Calculated properties

| crystal | space group | experimental value | theory | remark | result |
|---|---|---|---|---|---|
| Na3As-type Li3P | - | a = 4.273, c = 7.594 Å (Na3As type) | GGA-PBEsol | doubtful | lattice constant c 7.505 Å; mean distance to the nearest neighbour 2.458 Å |
| Mg2VI6 | P-31m, trigonal | - | rev-vdW-DF2 | - | net moment 0.33 μB/atom |